Calculated properties

We ran PBE on NbSiC2 (P63mc) and found that its E_form is 0.10 eV per atom.